First-principles data

Calculations on Al3P2As in Imm2, no. 44 (-0.8% isotropic strain within the (001) plane) with GFN1-xTB (tight binding) yield a strain-induced change in total energy of 0.850 meV/atom and a half-trace of the in-plane stress tensor (compression negative) of -0.805 GPa.
Calculations on Cd2HgSe3 in Cc, no. 9 (+1.5% isotropic strain within the (001) plane) with Stillinger-Weber (force field) yield a strain-induced change in total energy of 3.991 meV/atom and a half-trace of the in-plane stress tensor (compression negative) of 1.508 GPa.
Calculations on AgBC4N4 in P-43m, no. 215 (uniaxially strained by +1.5% along [111]) with DFT (r2SCAN) yield a strain-induced change in total energy of 0.182 meV/atom and a σ (uniaxial, tension positive) of 0.207 GPa.
Calculations on Hg4ZnSe2Te3 in R3m (-2% biaxial strain in the (11-20) plane) with LC-ωPBE+SOC yield a strain-induced change in total energy of 7.389 meV/atom and a half-trace of the in-plane stress tensor (compression negative) of -1.997 GPa.
Calculations on RbKCaSnO4 in P2/m (+1.5% biaxial strain in the (001) plane) with PBEsol+D3 yield a strain-induced change in total energy of 4.174 meV/atom and a half-trace of the in-plane stress tensor (compression negative) of 2.894 GPa.
Calculations on CoPt3 in C2/m, no. 12 ((001) biaxial strain, ε_∥ = +3.6%, ε_⊥ = 0) with PET-OMat-S (machine-learned potential) yield a strain-induced change in total energy of 53.63 meV/atom and a half-trace of the in-plane stress tensor (compression negative) of 14.88 GPa.
Calculations on YGaN2 in P-4m2, no. 115 (uniaxially strained by +0.5% along [100]) with DFT (r2SCAN) yield a strain-induced change in total energy of 0.147 meV/atom and a σ (uniaxial, tension positive) of 0.719 GPa.
Calculations on PbGe8Si3 in P3m1 (+1.5% shear strain between [1-100] and [11-20]) with HISS (remark: doubtful: the k-mesh, or the interpolation on it, may be too coarse) yield a strain-induced change in total energy of 1.448 meV/atom and a τ_shear of 1.244 GPa.
With DFT (LDA), we obtain for MgZnO2 in P3m1, no. 156 ((0001) biaxial strain, ε_∥ = +2%, ε_⊥ = 0) a strain-induced change in total energy of 9.383 meV/atom and a half-trace of the in-plane stress tensor (compression negative) of 6.256 GPa.
With DFT (r2SCAN), we obtain for Ba4Se3Te in I4/mmm, no. 139 (uniaxially strained by +0.5% along [110]) a strain-induced change in total energy of 0.135 meV/atom and a σ (uniaxial, tension positive) of 0.225 GPa.
With DFT-PBEsol, we obtain for Mg3N2 in P63/mmc, no. 194 (+1% isotropic strain within the (0001) plane) a strain-induced change in total energy of 2.076 meV/atom and a half-trace of the in-plane stress tensor (compression negative) of 2.686 GPa.
With EAM (force field), we obtain for Ta2W2Mo in I4mm, no. 107 (uniaxially strained by +1% along [100]) a strain-induced change in total energy of 1.254 meV/atom and a σ (uniaxial, tension positive) of 2.412 GPa.
Calculations on TiAs2S6 in R3 (+1.5% biaxial strain in the (0001) plane) with BEEF-vdW yield a strain-induced change in total energy of 2.597 meV/atom and a half-trace of the in-plane stress tensor (compression negative) of 1.128 GPa.
Calculations on SrOs2O6 in P-31m, no. 162 ((0001) biaxial strain, ε_∥ = +1.5%, ε_⊥ = 0) with SevenNet-l3i5 (machine-learned potential) yield a strain-induced change in total energy of 5.990 meV/atom and a half-trace of the in-plane stress tensor (compression negative) of 4.454 GPa.
Calculations on ZrGeO4 in Cmmm, no. 65 (-2.25% strain along [100], no Poisson relaxation) with DFT-PBEsol yield a strain-induced change in total energy of 8.273 meV/atom and a σ (uniaxial, tension positive) of -10.71 GPa.
Calculations on Ba4SiGeS4Se4 in Pm, no. 6 (+1.5% strain along [010], no Poisson relaxation) with DFT-PBEsol yield a strain-induced change in total energy of 1.227 meV/atom and a σ (uniaxial, tension positive) of 0.910 GPa.
With Tersoff (force field), we obtain for hexagonal-diamond Ge in P63/mmc, no. 194 (uniaxially strained by +1% along [1-100]) a strain-induced change in total energy of 1.004 meV/atom and a σ (uniaxial, tension positive) of 1.419 GPa.
With GFN1-xTB (tight binding), we obtain for 4H hexagonal Ag (uniaxially strained by +2.4% along [11-20]) a strain-induced change in total energy of 1.672 meV/atom and a σ (uniaxial, tension positive) of 1.183 GPa.
Calculations on Ga2AlN3 in I-4m2, no. 119 (-1.5% isotropic strain within the (110) plane) with mBEEF yield a strain-induced change in total energy of 5.153 meV/atom and a half-trace of the in-plane stress tensor (compression negative) of -5.148 GPa.
Calculations on HgZn4SeTe4 in Cm, no. 8 (+1.5% isotropic strain within the (001) plane) with Stillinger-Weber (force field) yield a strain-induced change in total energy of 2.926 meV/atom and a half-trace of the in-plane stress tensor (compression negative) of 1.112 GPa.
Calculations on ScInN2 in P-4m2, no. 115 (uniaxially strained by +1.5% along [001]) with rSCAN yield a strain-induced change in total energy of 0.662 meV/atom and a σ (uniaxial, tension positive) of 1.205 GPa.
Calculations on B2PSb in R3m, no. 160 (+3% isotropic strain within the (11-20) plane) with DFT (r2SCAN) yield a strain-induced change in total energy of 25.66 meV/atom and a half-trace of the in-plane stress tensor (compression negative) of 8.828 GPa.
With DFT-PBEsol, we obtain for PbSnSeS in Pmm2, no. 25 ((100) biaxial strain, ε_∥ = +3%, ε_⊥ = 0) a strain-induced change in total energy of 15.57 meV/atom and a half-trace of the in-plane stress tensor (compression negative) of 2.939 GPa.
Calculations on K2NiF4-type Ba2SnO4 (under +4.5% shear between [001] and [100]) with DFT (r2SCAN) yield a strain-induced change in total energy of 4.516 meV/atom and a τ_shear of 1.954 GPa.
Calculations on scheelite CaWO4 (uniaxially strained by -1.5% along [001]) with SevenNet-l3i5 (machine-learned potential) yield a strain-induced change in total energy of 0.882 meV/atom and a σ (uniaxial, tension positive) of -1.400 GPa.
With vdW-DF, we obtain for Al2CO in R-3m, no. 166 (+2% isotropic strain within the (11-20) plane) a strain-induced change in total energy of 9.203 meV/atom and a half-trace of the in-plane stress tensor (compression negative) of 6.734 GPa.
Calculations on InGa2NAs2 in Imm2 (+2.25% shear strain between [100] and [001]) with hybrid DFT (HSE06) yield a strain-induced change in total energy of 1.795 meV/atom and a τ_shear of 1.280 GPa.
Calculations on GaAlB2N4 in R3m, no. 160 (-0.5% isotropic strain within the (0001) plane) with DFT-PBEsol yield a strain-induced change in total energy of 0.806 meV/atom and a half-trace of the in-plane stress tensor (compression negative) of -2.844 GPa.
With DFT-PBEsol, we obtain for In3GaAs3Sb in Pm, no. 6 (+1.5% strain along [001], no Poisson relaxation) a strain-induced change in total energy of 1.891 meV/atom and a σ (uniaxial, tension positive) of 1.412 GPa.
With DFT (r2SCAN), we obtain for MgZn3Se2Te2 in P3m1 (-3.6% biaxial strain in the (0001) plane) a strain-induced change in total energy of 23.28 meV/atom and a half-trace of the in-plane stress tensor (compression negative) of -4.090 GPa.
With r2SCAN+rVV10, we obtain for VFe4AlSi2 in R-3m, no. 166 (-2.25% isotropic strain within the (10-10) plane) a strain-induced change in total energy of 20.09 meV/atom and a half-trace of the in-plane stress tensor (compression negative) of -14.04 GPa.
Calculations on Cd5SSe3Te in R3m (-2.4% uniaxial strain along [11-20]) with DFT (r2SCAN) yield a strain-induced change in total energy of 2.396 meV/atom and a σ (uniaxial, tension positive) of -1.096 GPa.